Calculated properties

- dissociation of adsorbed (CH₃)₂NNH₂ to adsorbed CH₃N(CH₂)NH₂ and H on Rh(111) with 1.9 preadsorbed acetylacetonate ligands per nm², 1.57 nm² cell, acac: acetylacetonate: harmonic transition-state theory on r2SCAN+rVV10//rev-vdW-DF2 (remark: the same calculation in rev-vdW-DF2 missed its lab check on clean surfaces' barriers; the barrier may be too high, as the path starts above the reactants' lowest state; the slab's lower magnetic state isn't used; may be too fast, as any rise to the separated fragments isn't counted) log10 of the forward rate constant in s⁻¹ at 200 °C 6.0, log10 of the forward rate constant in s⁻¹ at 300 °C 7.3, log10 of the forward rate constant in s⁻¹ at 400 °C 8.2
- dissociation of adsorbed CH₃OH into adsorbed CH₃O and H on CH₂CHCH₂-precovered Ir(111) (2.9 CH₂CHCH₂ per nm²), 1.03 nm² cell: harmonic transition-state theory on rev-vdW-DF2 (remark: this method missed its lab check on clean surfaces' barriers) log10 of the forward rate constant in s⁻¹ at 200 °C 7.6, log10 of the forward rate constant in s⁻¹ at 300 °C 8.3, log10 of the forward rate constant in s⁻¹ at 400 °C 8.8, 300 °C reverse rate constant per site at unit coverages, log10(k/s⁻¹) 7.9
- reaction Ru(tmm)(CO)* → Ru(tmm)* + CO* on Al/Ru-terminated RuAl(110), tmm: trimethylenemethane: harmonic transition-state theory on optB88-vdW//rev-vdW-DF2 (remark: the same calculation in rev-vdW-DF2 missed its lab check on barriers) log10 of the forward rate constant in s⁻¹ at 200 °C 9.9, log10 of the forward rate constant in s⁻¹ at 300 °C 10.3, log10 of the forward rate constant in s⁻¹ at 400 °C 10.7, 300 °C reverse rate constant per site at unit coverages, log10(k/s⁻¹) 8.2
- BH₂N(C(CH₃)(NCH₃))(CH₃)* → Me-amd* + BH₂* on the Ru(0001) surface, Me-amd: N,N'-dimethylacetamidinate: harmonic transition-state theory on rev-vdW-DF2 (remark: this method missed its lab check on barriers; a lower, chelated state may have been missed) log10 of the forward rate constant in s⁻¹ at 200 °C 4.2, log10 of the forward rate constant in s⁻¹ at 300 °C 6.0, log10 of the forward rate constant in s⁻¹ at 400 °C 7.2